Simulation summary

Fe2Sn3Si (I4mm) | AM05 (remark: doubtful: it includes the strain energy of another functional's geometry) | ΔE_mix vs. P4/mmm FeSi2 and P4/mmm FeSn2: 113.6 meV atom⁻¹